First-principles data

crystal; space group; functional; reflectivity for light of wavelength 450 nm [%]; reflectivity for light of wavelength 550 nm [%]; reflectivity for light of wavelength 633 nm [%]; reflectivity for light of wavelength 650 nm [%]
Y3AgZn8; R3m; r2SCAN meta-GGA; 58; 60; 65; 65
CoIr₅Ga₄; P4/mmm, #123; r2SCAN meta-GGA; 49; 49; 52; 53
YSn; Pnma, #62; r2SCAN meta-GGA; 46; 45; 45; 45
ScRh₂Zn; P4/mmm, #123; r2SCAN meta-GGA; 51; 48; 47; 48
Ca₂Ir₂Ga₃; C2/m, #12; r2SCAN meta-GGA; 40; 47; 54; 54
La₃Pd₂PtIn₃; P6̄2m, #189; r2SCAN meta-GGA; 46; 53; 51; 51
Ni8GeAs2; C2/m; r2SCAN meta-GGA; 45; 54; 57; 58
TiPd₂Pt; Amm2, #38; r2SCAN meta-GGA; 62; 61; 63; 63